[MACE-MPA-0 (machine-learned potential)] intermetallic AuZn in #62 (remark: without LO-TO splitting): maximum zone-center phonon frequency (no LO-TO splitting) = 169 1/cm